Calculated properties

When triclinic AuLu2O2I3 (P-1, No. 2) is calculated with r2SCAN meta-GGA, the magnetization M is 0.0 μ_B/atom.
We ran HSE06 hybrid DFT on monoclinic tetrachlorogermane (P21/c, No. 14) and found that its computed bandgap is 5.7 eV.
When cubic Al3Zn3Li2 (F-43m, No. 216) is calculated with HSE06 hybrid DFT, the computed bandgap is 0.0 eV.
We ran r2SCAN meta-GGA on monoclinic SrEuC2O6 (Pm, No. 6) and found that its atomic volume is 13 Å³ per atom.
We ran r2SCAN meta-GGA on hexagonal cobalt cyanamide (P63/mmc, No. 194) and found that its calculated density is 4.05 g cm⁻³, its signed distance to the hull of all other phases (positive above) is 108 meV/atom and its cohesive energy is 5.38 eV per atom.
When KRe3O2N4 (Amm2) (element: K) is calculated with PBEsol, harmonic, the lowest non-acoustic phonon frequency at Γ using the PBEsol functional (negative values denote imaginary modes) is 74 cm⁻¹, the GGA-PBEsol frequency of the top Gamma-point phonon excluding the LO shift is 781 cm⁻¹, the minimum phonon wavenumber over wave vectors that double the unit cell (DFT-PBEsol, negative when imaginary) is 17 cm⁻¹, the largest imaginary phonon frequency from PBEsol (shown as negative, 0 if none) is 0 cm⁻¹, the PBEsol highest phonon frequency ω_max is 782 cm⁻¹ and the ⟨ω_ph⟩ from PBEsol is 420 cm⁻¹.
When orthorhombic Rh2As (Pnma, No. 62) is calculated with DFT (PBE), the calculated density is 10.61 g cm⁻³, the cohesive energy is 5.18 eV per atom and the N(E_F) is 0.74 per eV per atom.
When LuAgF4 (P3) is calculated with DD-r2SCANH with spin-orbit coupling, the computed bandgap is 6.6 eV.
When monoclinic La2Na2O2I5 (C2/m, No. 12) is calculated with HSE06 hybrid DFT, the computed bandgap is 2.7 eV.
When orthorhombic Li2SiS3 (Cmc21, No. 36) is calculated with r2SCANh, the computed E_g^dir is 4.35 eV, the calculated density is 1.96 g cm⁻³ and the signed distance to the hull of all other phases (positive above) is -8 meV/atom. Experiment gives it a density of 1.97 g/cm³ (equilibrium orthorhombic, calculated from lattice parameters).
When orthorhombic BeCoSi (Pnma, No. 62) is calculated with r2SCAN meta-GGA, the K_0 is 160 GPa.
We ran r2SCAN+U on monoclinic Cr2CuKO8 (C2/m, No. 12) (remark: the magnetic order is undecided) and found that its largest site-resolved magnetic moment is 1.01 μ_B, its saturation magnetisation μ_0M_s is 0.13 T and its E(lowest non-FM order) − E(FM) is -0.3 meV per magnetic atom.